DFT results

Within r2SCAN molecular dynamics, the recoil ejection of AlCl from the surface of initially bare Al(111), then modified (added Cl: 7.3 per nm²) (kick along the outward normal to the group fragment of 1 Al and 1 Cl as a whole with ligands that it shared with its neighbours, which has 8 Al-Al and 1 Cl-Al bonds to the surface and whose Al lies 5.72 Å below the highest atom, 0.83 nm² cell at 0 K, one trajectory after a recoil of 3.503 eV) is found to have a magnetic moment within the fragment of 1 Al and 1 Cl's atomic spheres (at 16.35 fs) of 0.00 μB, a magnetic moment within the fragment of 1 Al and 1 Cl's atomic spheres (at 33.79 fs) of 0.00 μB, a magnetic moment within the fragment of 1 Al and 1 Cl's atomic spheres (at 52.54 fs) of 0.00 μB, a magnetic moment within the fragment of 1 Al and 1 Cl's atomic spheres (at 76.33 fs) of 0.00 μB, a magnetic moment within the fragment of 1 Al and 1 Cl's atomic spheres (at 100.95 fs) of 0.00 μB and a magnetic moment within the fragment of 1 Al and 1 Cl's atomic spheres (at 132.11 fs) of 0.00 μB.